Calculated properties

BaLa2TiO6 (C2/m) was studied in DFT (PBEsol), where its electron effective mass equals 1.33 m_0.